PBEsol gives ordered NaGa0.5Al0.5O2 [I-4, tetragonal] an average electron effective mass of 0.38 m_0.